DFT results

N_O + H near the interface of amorphous Al₂O₃ on amorphous InGa₃Zn₂O₈, within non-crystalline InGa₃Zn₂O₈, 0.2 Å from interface no. 1 by TASK (remark: one site in one model; shallow levels aren't counted; the passivant doesn't stay bonded at the defect; includes a wider rearrangement of the stack; a more oxidized form may be more stable; its depth differs with its charge) → stable charge state at the VBM of amorphous InGa₃Zn₂O₈ 6 e, charge state of lowest formation energy at the conduction band minimum of amorphous InGa₃Zn₂O₈ 0.00 e